First-principles data

Calculations on the reaction HfCl4 → HfCl3* + Cl* on clean Pt(111) (1.07 nm² supercell) with rev-vdW-DF2//r²SCAN+rVV10 (remark: r2SCAN+rVV10 missed its lab check on barriers; its electronic state is in doubt) yield an activation energy E_a referenced to the adsorbed state of 0.29 eV and an apparent barrier (transition state vs. separated reactants) of -1.20 eV. Calculations on the etch step (*O)2SiF2 + SF4(g) → (*O)SiF3 + *OSF3 (SF4 breaking the Si-O back bond) on (0001) face of alpha-quartz SiO2 bearing 9.7 geminal silanols per square nanometer (1.44 nm² surface cell) with HSE06-D3(BJ)//r²SCAN+rVV10 (remark: r2SCAN+rVV10 missed its lab check on barriers) yield a forward barrier from the adsorbed state of 2.51 eV, an E(TS) − E(separated reactants) of 2.02 eV and a reverse barrier of 0.37 eV. Calculations on the ligand transfer F* + AlCl(CH3)2 → Cl* + AlF(CH3)2, which hands Cl to a top Zn atom (originally bonded to 4 F and 1 O; already with 1 Cl in place of as many F) on (10-10) surface of fluorinated wurtzite-type ZnO, 11.9 F atoms/nm² (1.34 nm² surface cell) with HSE06-D3(BJ)//r²SCAN+rVV10 (remark: r2SCAN+rVV10 missed its lab check on barriers; a higher saddle may lie on the way; a lower path may exist; the surface is metastable, as it has a lower form) yield an activation energy E_a, referenced to the adsorbed state of 0.17 eV, an energy of the transition state relative to the isolated reactants of -1.78 eV, a reverse barrier from the adsorbed products of 0.53 eV and an overall barrier including desorption (largest rise from any state to a later one) of 1.61 eV. Calculations on the etch step (*C)3SiH + CH3(g) → (*C)3Si• + CH4(g) (CH3• taking H) on 4H-SiC(0001), with one H on each top Si atom (0.98 nm² cell) with RPBE//r²SCAN+rVV10 (remark: r2SCAN+rVV10 missed its lab check on barriers; on the hexagonally stacked one of this polytype's two terraces; semilocal DFT tends to lower or remove radicals' barriers) yield a forward barrier from the adsorbed state of 0.17 eV, an E(TS) − E(separated reactants) of 0.21 eV, a reverse barrier from the adsorbed products of 1.10 eV and an overall energy barrier (largest increase from any state to a subsequent one, including desorption) of 0.21 eV. Calculations on the reaction Al (adatom) + Ga (top layer) → Al (top layer) + Ga (adatom) (an adatom's exchange into the top layer) on clean GaSb(110) (1.58 nm² cell) with rev-vdW-DF2//r²SCAN+rVV10 (remark: not checked against measurements; its electronic state is in doubt) yield a ΔE‡ of 0.57 eV and a reverse barrier relative to an intermediate state of 0.95 eV. Calculations on the etch step (*N)SiF3 + HF(g) + NH3(g) → *NH + NH3(g) + SiF4(g) (HF breaking the last Si-N back bond, with NH3 as the proton's relay; once the site has reacted with 2 HF) on β-Si3N4(0001) with OH and NH coverages of 6.0 and 6.0 nm⁻² (1.50 nm² surface cell) with RPBE//r²SCAN+rVV10 (remark: r2SCAN+rVV10 missed its lab check on barriers; a lower adsorbed state, with the proton already passed, may exist; a proton is already shared or passed in the adsorbed state; the surface is metastable, as it has a lower form) yield a forward barrier from the adsorbed state of 1.57 eV. With RPBE//r²SCAN+rVV10, we obtain for the reaction HfCp(NMe2)3 → Hf(C5H5)(NMe2)2* + NMe2* (HfCp(NMe2)3 = (cyclopentadienyl)tris(dimethylamido)hafnium) on TiN(100) (clean surface) (1.16 nm² supercell) (remark: r2SCAN+rVV10 missed its lab check on barriers; a higher saddle may lie on the way; crowded by its periodic images) an activation energy E_a referenced to the adsorbed state of 1.02 eV and an apparent barrier (transition state vs. separated reactants) of 2.70 eV. With r²SCAN+rVV10, we obtain for the reaction 2 Sb (top layer) → Sb2(g) + a dimer vacancy (desorption of a group V dimer) at the two atoms of one dimer (bare Sb and bare Sb) on clean Ge(001)-2×1 whose outermost atomic layer is Sb (2.56 nm² surface cell) (remark: not checked against measurements; for the first to leave a perfect terrace; no saddle was found) a ΔE‡ of 5.18 eV. Calculations on the reaction O-H* + AlMe3 → O-AlMe2* + CH4 (first ligand exchange) on hydroxylated monoclinic HfO2(001), with 7.6 bridging OH per nm² (1.06 nm² supercell) with r²SCAN+rVV10 (remark: this method missed its lab check on barriers) yield a forward barrier from the adsorbed state of 0.50 eV, a ΔE‡ relative to separated reactants of -1.36 eV and a reverse barrier from the adsorbed products of 1.31 eV. With r²SCAN+rVV10, we obtain for the reaction [C5H7O2]* + Mo(C6H6)2 → [C5H7O2]Mo(C6H6)* + C6H6 at a full inhibitor layer of acetylacetone (enol) (bound by Hacac + OH* → C5H7O2* + H2O; 3.6 per nm²), less one molecule per cell, on amorphous Al2O3 with 7.2 OH per nm² (1.11 nm² cell) (remark: not checked against measurements; a lower path may exist; an unconfirmed saddle; one patch of a glass that a learned potential made; the slab has a lower form) an activation energy E_a referenced to the adsorbed state of 2.32 eV. Calculations on the reaction OH* + BuSH → SBu* + H2O (BuSH = butanethiol) on Cu2O(100) with 5.6 bridging OH per 100 Å² (model for the native oxide on copper) (1.43 nm² supercell) with r²SCAN+rVV10 (remark: this method missed its lab check on barriers) yield an activation energy E_a referenced to the adsorbed state of 0.52 eV and an apparent barrier (transition state vs. separated reactants) of -0.26 eV. Calculations on the reaction P=O + H2O → P(OH)-OH of one molecule with one P=O bond in B- and P-doped silica glass with B:P:Si = 3:2:14 (simulated as Si28B6P4O75) (at one 1.45 Å bond picked as typical, with the attacked P bonded to O at 1.45, O at 1.57, O at 1.57 and O at 1.58 Å, and the double bond's O to P at 1.45 Å, the 1st of 2 such) with r²SCAN on r²SCAN+rVV10 geometries (remark: barely checked against measurements; the glass is a bond-switching model; other bonds change too; probably about 0.2 eV too low, to judge by coupled cluster on molecules; includes the molecule's move from another atom, where it may react more easily) yield an activation energy relative to the molecule's lowest-energy state next to the bond of 1.51 eV. Calculations on the reaction SiH2Cl* + H* → SiH2* + HCl(g) (elimination from an adsorbed fragment; the group's Cl leaves with the other site's H) at two bonded surface atoms (Ge-SiH2Cl and Ge-H) on otherwise H-terminated Ge(110) (1.36 nm² surface cell) with RPBE//r²SCAN+rVV10 (remark: not checked against measurements) yield a ΔE‡ of 1.95 eV. With rev-vdW-DF2//r²SCAN+rVV10, we obtain for the reaction O-H* + O-Ti(OiPr)3* → (O)2Ti(OiPr)2* + iPrOH (later ligand exchange; following O-H* + Ti(OiPr)4 → O-Ti(OiPr)3* + iPrOH; the grafted Ti is bonded to one O and one OH of the surface) on OH-terminated anatase TiO2(001) with 4.7 terminal OH groups per nm² (1.28 nm² surface cell) (remark: r2SCAN+rVV10 missed its lab check on barriers) a ΔE‡ of 0.12 eV, a reverse barrier from the adsorbed products of 0.04 eV and an overall energy barrier including desorption (largest rise from any state to a later one) of 1.32 eV. With rev-vdW-DF2//r²SCAN+rVV10, we obtain for the reaction SiH4(g) + Cl* → H* + SiH3Cl(g) (exchange with a surface group; the two bonds swap partners) at a surface Ge atom next to Ge on Cl-covered Si(001)-2×1 (2.36 nm² surface cell) (remark: not checked against measurements; a higher saddle may lie on the way; other bonds change too; the saddle covers only a later part of the step) an E_a (relative to the adsorbed state) of 1.29 eV, an apparent activation energy (TS relative to the separated reactants) of 1.16 eV and a reverse barrier from the adsorbed products of 1.22 eV. With HSE06-D3(BJ)//r²SCAN+rVV10, we obtain for the reaction O-H* + RuCp2 → O-Ru(C5H5)* + CpH (RuCp2 = bis(cyclopentadienyl)ruthenium) on hydroxylated monoclinic ZrO2(-111), with 4.5 bridging OH per nm² (1.33 nm² cell) (remark: r2SCAN+rVV10 missed its lab check on barriers) an activation energy E_a referenced to the adsorbed state of 2.28 eV and an apparent barrier (transition state vs. separated reactants) of 1.21 eV.